methylated a-SiO2 slab modeling SiOCH, bearing 2.8 Si-CH3 groups and 1.4 OH groups per nm², BCl3 adsorbed, supercell area of 1.45 nm² | r2SCAN+rVV10 (remark: not checked against measurements; one patch of a glass that a learned potential made; the slab may have a lower form) | molecular adsorption energy, E(surface + molecule) − E(surface) − E(molecule) -0.46 eV